First-principles data

Task: estimate the r2SCAN+U result for cubic Ag₂MgNiF₆ [Fm3̄m, No. 225].
Answer: V/N 12.2 Å³ per atom

Task: estimate the r²SCAN result for orthorhombic ZrTi₅Ir₆ [Immm, No. 71].
Answer: V/N 15.3 Å³ per atom

Q: What does r²SCAN give for Mg6In5Ge [P2/m]?
A: The V/N is 22.1 Å³ per atom.

Task: estimate the r²SCAN result for tetragonal Ba₂Pd₄ZnIn₃ [P4̄m2, No. 115].
Answer: V/N 24.0 Å³ per atom

Q: What does r²SCAN give for tetragonal Y₂NiGa₁₂ [P4/nbm, No. 125]?
A: The V/N is 17.9 Å³ per atom.

Q: What does r²SCAN give for cubic HfV₄In [F4̄3m, No. 216]?
A: The V/N is 16.4 Å³ per atom.

Task: estimate the r²SCAN result for BaMg5Pt2 [Immm].
Answer: V/N 23.6 Å³ per atom

Task: estimate the r2SCAN+U result for cubic Ra₂UZrO₆ [Fm3̄m, No. 225].
Answer: V/N 16.7 Å³ per atom